RPBE ΔSCF on r2SCAN+rVV10 geometries gives a surface Ru atom (bonded to 9 Ru, and to C of the adsorbate; level with the adsorbate-free surface's top heavy atom) beside intact adsorbed ZrCp(NMe2)3 on pristine ruthenium (0001) substrate (surface coverage 0.99 nm⁻²) (remark: its lab check passed, but had no case like this; partly dissociated, with a bond stretched by over 18%) a core-level Ru 3d5/2 binding energy (from the Fermi level, calibrated to one measured line) of 279.59 eV and a core-level Ru 3d5/2 binding-energy shift (relative to the substrate's own line) of -0.41 eV.